compound  case  method  remark  result
ClF3 adsorbed on TiN(111) with a full monolayer of NH at the next N lattice sites  coverage 1.08 per nm², reacted: split into F2Cl (on Ti) and F (on Ti), 1 Cl-F bond opened  r2SCAN+rVV10  an idealized termination  shortest bond from adsorbate F to surface Ti 1.81 Å; shortest hydrogen bond (N-H···F, from the surface's H to the acceptor) 2.13 Å
F adatom on clean Ti(0001)  coverage 0.84 per nm²  rev-vdW-DF2  the program warned about an electronic state  shortest bond from adsorbate F to surface Ti 2.09 Å
BF3 on the bare (101) surface of anatase TiO2  coverage 0.86 per nm², intact  r2SCAN+rVV10  -  shortest bond from adsorbate F to surface Ti 2.03 Å; shortest bond from adsorbate B to surface O 1.48 Å; largest change in B-F bond length on adsorption 0.230 Å
HF on clean C54-TiSi2(001)  coverage 0.64 per nm², intact  RPBE  the thin slab distorts; the surface is metastable, as it has a lower form  shortest bond from adsorbate F to surface Ti 2.32 Å